At the r2SCAN level, Cu$_2$Au$_2$Sn (space group #127) shows a formation energy of 0.01 eV/atom. According to r2SCAN+rVV10, Cs$_2$(C$_6$HO$_4$Cl$_2$)$_2$(C$_6$H$_2$O$_4$Cl$_2$)·6H$_2$O (space group #2) has a formation energy of -0.79 eV/atom. At the r2SCAN level, Ba3Al3N5 (space group P-1) shows a formation energy of -1.17 eV/atom. At the r2SCAN+rVV10 level, C$_6$HN$_2$OS$_4$ (space group #43) shows a formation energy of 0.13 eV/atom. According to r2SCAN, VAl$_{10}$ (space group #227) has a formation energy of -0.10 eV/atom. At the r2SCAN level, Sc$_3$Co$_4$Si$_4$ (space group #71) shows a formation energy of -0.69 eV/atom. At the r2SCAN level, WCrIr$_2$ (space group #139) shows a formation energy of -0.24 eV/atom. According to r2SCAN, CuInGaO$_4$ (space group #160) has a formation energy of -1.55 eV/atom.